Simulation summary

Formula & Symmetry & Case & Method & Remark & Result \\
\hline
gallium arsenide (GaAs) & F4̄3m & ordered alloy with N substituting for 1 of 8 As atoms, charge-neutral Ga₈As₇N cell with F4̄3m symmetry, under [111] uniaxial tensile stress, remaining stresses zero & DFT (r2SCAN) & on a k-mesh that may miss the band edges & theoretical E_LUMO − E_HOMO at tensile strain ε = 0% (0 in case of carrier doping by the impurity) 0.00 eV; theoretical E_LUMO − E_HOMO at tensile strain ε = 1% (0 in case of carrier doping by the impurity) 0.00 eV; theoretical E_LUMO − E_HOMO at tensile strain ε = 2.5% (0 in case of carrier doping by the impurity) 0.00 eV; theoretical E_LUMO − E_HOMO at tensile strain ε = 3.8% (0 in case of carrier doping by the impurity) 0.00 eV; theoretical E_LUMO − E_HOMO at tensile strain ε = 4.4% (0 in case of carrier doping by the impurity) 0.00 eV; theoretical E_LUMO − E_HOMO at tensile strain ε = 5% (0 in case of carrier doping by the impurity) 0.00 eV \\
cubic magnesium aluminum oxide (MgAl₂O₄) & Fd3̄m & spinel structure, sheared along [1̄1̄2] on (111), with the other stress components free to relax & HSE06 on r2SCAN geometries & past the first instability in r2SCAN; on a coarse k-mesh that may miss the band edges & bandgap at the r2SCAN peak stress 6.18 eV \\
tetragonal tin oxide (SnO₂) & P4₂/mnm & cleavage along the (110) plane, rutile structure, cleaved between atomic layers 0.75 Å apart, both surfaces O-terminated & DFT (r2SCAN) & on a k-mesh that may miss the band edges & theoretical band gap at a rigid opening of 0.15 Å 1.65 eV; theoretical band gap at a rigid opening of 0.3 Å 1.56 eV; theoretical band gap at a rigid opening of 0.45 Å 1.46 eV; theoretical band gap at a rigid opening of 0.6 Å 1.26 eV; theoretical band gap at a rigid opening of 0.8 Å 1.00 eV; theoretical band gap at a rigid opening of 1.05 Å 0.78 eV \\
Si3N4 & P63/m & cleavage through a sheet of interstitial H in the (10-10) plane, β-Si3N4-type structure, 9.06 H per nm² or 2 per primitive cell of the plane, neutral cell, cut between atomic planes 1.24 Å apart, with Si outermost on both sides, with H in the crystal before cleaving & DFT (r2SCAN) & on a k-mesh that may miss the band edges & theoretical band gap including any defect levels 4.86 eV \\
hexagonal zinc oxide (ZnO) & P6₃mc & wurtzite phase, tensile loading in the [0001] direction under 8 GPa constant confining pressure, remaining stresses relaxed, stress and strain measured from the hydrostatically compressed state & HSE06 on r2SCAN geometries & on a coarse k-mesh that may miss the band edges & bandgap at the r2SCAN peak stress 1.13 eV \\
tetragonal magnesium fluoride (MgF₂) & P4₂/mnm & rutile-type, (010)[001] shear, all other stress components relaxed & DFT (r2SCAN) & on a coarse k-mesh that may miss the band edges & bandgap at the r2SCAN peak stress 7.08 eV \\
BeTe & F-43m & cleavage on the (100) plane, cut between atomic planes 1.42 Å apart, with Be outermost on one side and Te on the other & DFT (r2SCAN) & on a k-mesh that may miss the band edges & theoretical band gap at a rigid opening of 0.15 Å 2.32 eV; theoretical band gap at a rigid opening of 0.3 Å 2.14 eV; theoretical band gap at a rigid opening of 0.45 Å 1.86 eV; theoretical band gap at a rigid opening of 0.6 Å 1.50 eV; theoretical band gap at a rigid opening of 0.8 Å 0.89 eV; theoretical band gap at a rigid opening of 0.95 Å 0.43 eV \\